[r²SCAN+U] Cu2V3(P5TeO20)(PO4) (P1): average Bader volume of Cu = 11.5 Å3, average Bader volume of V = 7.5 Å3, average Bader volume of P = 2.8 Å3, average Bader volume of O = 14.7 Å3, average Bader volume of Te = 14.8 Å3
[r²SCAN] LiAlF4 (P21/c): average Bader volume of Li = 3.0 Å3, average Bader volume of Al = 3.0 Å3, average Bader volume of F = 13.0 Å3
[r²SCAN] Hf2NbC2 (C2/c): average Bader volume of Hf = 14.7 Å3, average Bader volume of Nb = 15.6 Å3, average Bader volume of C = 13.4 Å3
[r²SCAN] Ni5Cu7 (C2/m): average Bader volume of Ni = 11.0 Å3, average Bader volume of Cu = 10.9 Å3
[r²SCAN+rVV10] C26H32Cl4N4O2Pt (P-1): average Bader volume of N = 13.3 Å3, average Bader volume of H = 6.8 Å3, average Bader volume of Pt = 13.9 Å3, average Bader volume of C = 9.3 Å3, average Bader volume of O = 13.2 Å3, average Bader volume of Cl = 28.0 Å3
[r²SCAN] Cr2Ni5Rh (Immm): average Bader volume of Cr = 10.3 Å3, average Bader volume of Ni = 11.5 Å3, average Bader volume of Rh = 14.9 Å3
[r²SCAN+rVV10] Cs2Mg3SnAs4 (Cm): average Bader volume of Cs = 38.7 Å3, average Bader volume of Mg = 7.2 Å3, average Bader volume of Sn = 25.7 Å3, average Bader volume of As = 43.2 Å3
[r²SCAN] Fe3GaAl (R-3m): average Bader volume of Fe = 14.2 Å3, average Bader volume of Ga = 16.1 Å3, average Bader volume of Al = 9.6 Å3